compound & space group & functional & result \\
\hline
Sc2Ti2O7 & Fd-3m & DFT (r2SCAN) & shear modulus of elasticity 107.1 GPa; Young modulus 275 GPa \\
NaAl(SO4)2 & C2/m & diffusion Monte Carlo on cohesion (with LDA's fixed nodes, against r2SCAN+rVV10) & cohesive energy correction ΔE_coh from diffusion quantum Monte Carlo -0.17 eV atom⁻¹ \\